Task: estimate the r²SCAN result for La2O [R-3m].
Answer: Li storage capacity down to 0.05 V 0 mAh/g